Calculated properties

compound; symmetry; system; method; remark; calculated energy band gap [eV]
CaZn3Al; I4mm; (100) surface, 6.2 Å film; r2SCAN+D3(BJ); -; 0.00
ZnRhCa(010); Pnma; 4.4 Å thick; HSE06; -; 0.00
Hf2TiSiC4; P3m1; -; HSE06; -; 1.58
Ba2CdAsBi; Cmc21; (110) surface, 4.6 Å film; HISS; -; 1.33
Zr4C3O; Cmmm; -; r2SCAN; -; 0.00
Sc3GeS2; -; (001) film, film thickness ~11 Å, {110}-oriented with respect to the parent cubic axes, Y in place of the outermost Sc; HSE12s; -; 0.00
AgS2(001); Pa-3; 15.3 Å thick; HISS+SOC; -; 0.00
Al4ZnAs4Se(11-20); R3m; 6.0 Å thick; HSE06; -; 1.04
Nb9Ta(101); P4/mmm; 6.4 Å thick; HISS; -; 0.00
GaSF; Pnnm; sheet, N = 2 layers; HSE06+D3; -; 4.95
Mn2GeI6; P-31m; -; r2SCAN; not the ground state; 2.32
TiCaF6(100); C2/m; 4.1 Å thick; HSE06; -; 6.85